Computed values

Within HISS, an extra hydrogen atom in an interstitial position near the (001) Si/SiO2 boundary (atomistic model 2) (1.4 Å into Si, measured from interface 1, 2 Si bonds (q = +1), 1 Si bonds (q = -1)) (remark: one site in one model; includes a wider rearrangement of the stack; the same calculation in HSE06 missed its lab check) is found to have an Et − Ev (+1/0), Si of 0.65 eV and an Et − Ev (0/-1), Si of 1.23 eV. A Si dangling bond (backed by three Si, a model of the Pb1 centre) with As in place of the Si near the interface of Si4O5N2/Si(001) (in the silicon, 1.1 Å away from interface 2) was studied in r²SCAN (remark: one site in one model; one charge is only metastable; the same calculation in HSE06 missed its lab check), where its Et − Ev (+1/0), Si equals -1.06 eV. an O vacancy with 2 H atoms added near the interface between HfSiO4 and Si(001) (a-HfSiO4 region, 0.4 Å from interface 1 (top face of Si(001) facing HfSiO4)) was studied in HSE06 (remark: one site in one model; one charge is only metastable; its depth differs with its charge; this method missed its lab check), where its Et − Ev (+2/+1), Si equals 1.26 eV. an undercoordinated Si site (one dangling bond, three bonds to Si) occupied by B instead of Si near the interface between a film of Al2O3 and its Si(001) substrate (interface 1 (Al2O3 on the upper Si(001) face), 0.9 Å into the Si) was studied in HSE06 (remark: one site in one model; this method missed its lab check), where its Et − Ev (0/-1), Si equals 0.84 eV. Within HSE06, interstitial O in the Si2N2O/Si(001) interface region (0.3 Å into Si, measured from interface 2, 2 Si bonds (q = 0), 2 Si bonds (q = -2)) (remark: one site in one model; one charge is only metastable; the defect moves or rebonds away from this site; this method missed its lab check) is found to have an Et − Ev (0/-2), Si of 1.49 eV, an EC − Et (0/-2, Si) of -0.36 eV, a Fermi level above the amorphous Si2N2O VBM at which charge states 0 and -2 have equal formation energy of 3.27 eV and a depth of the (0/-2) defect level below the conduction band edge of amorphous Si2N2O of 1.74 eV. Within TASK, an O vacancy near the interface of ZrO2/SiO2 on Si(001) (4.7 Å into the amorphous ZrO2 from interface 3, the second interface of SiO2 with ZrO2, at a site bonded to 3 Zr) (remark: one site in one model; one charge is only metastable; the defect moves or rebonds away from this site; a lower structure may be missing; the same calculation in HSE06 missed its lab check) is found to have an Et − Ev (+2/+1), Si of 2.10 eV. an O vacancy near the interface of Hf0.5Zr0.5O2/SiO2 on Si(001) (0.1 Å into the amorphous Hf0.5Zr0.5O2 from interface 2, the first interface of SiO2 with Hf0.5Zr0.5O2) was studied in HISS (remark: one site in one model; one charge is only metastable; the glass itself may hold the carrier; the defect moves or rebonds away from this site; includes a wider rearrangement of the stack; a lower structure may be missing; the same calculation in HSE06 missed its lab check), where its Et − Ev (+2/+1), Si equals 1.47 eV. an O vacancy near the interface of Al2O3/SiO2 on Si(001) (2.6 Å into the amorphous SiO2 from interface 4, the lower (001) face of Si against SiO2, at a site bonded to 2 Si) was studied in HSE06 (remark: one site in one model; one charge is only metastable; the defect moves or rebonds away from this site; this method missed its lab check), where its Et − Ev (+1/0), Si equals -0.57 eV, its EC − Et (+1/0, Si) equals 1.70 eV, its Fermi level above the amorphous Al2O3 VBM at which charge states +1 and 0 have equal formation energy equals 2.60 eV, its depth of the (+1/0) defect level below the conduction band edge of amorphous Al2O3 equals 2.84 eV, its Fermi level above the amorphous SiO2 VBM at which charge states +1 and 0 have equal formation energy equals 3.08 eV and its depth of the (+1/0) defect level below the conduction band edge of amorphous SiO2 equals 4.39 eV. Within HSE06, Te on Si's site near the interface of pseudomorphic Si0.75Ge0.25 on Si(001) (2.1 Å into the Si0.75Ge0.25 from interface 1, site bonded to 4 Si) (remark: one site in one model; includes a wider rearrangement of the stack; this method missed its lab check) is found to have an Et − Ev (+1/0), Si of 1.00 eV and an EC − Et (+1/0, Si) of 0.13 eV. an O vacancy with added H near the HfO2/Si(001) interface (a-HfO2 region, 6.5 Å from interface 1 (top face of Si(001) facing HfO2)) was studied in TASK (remark: one site in one model; a metastable level in HSE06; the passivant doesn't stay bonded at the defect; an unsure charge correction; its depth differs with its charge; the same calculation in HSE06 missed its lab check), where its Et − Ev (+3/+2), Si equals 0.62 eV. a Si vacancy defect near the (111) Si/Si3N4 interface (0.7 Å inside Si, measured from interface 1, 1 N + 3 Si bonded) was studied in HSE06 (remark: one site in one model; a nearby site is lower; a lower state of another sort isn't counted; this method missed its lab check), where its Et − Ev (0/-1), Si equals 0.79 eV, its EC − Et (0/-1, Si) equals 0.34 eV, its Fermi level above the amorphous Si3N4 VBM at which charge states 0 and -1 have equal formation energy equals 2.28 eV and its depth of the (0/-1) defect level below the conduction band edge of amorphous Si3N4 equals 2.17 eV.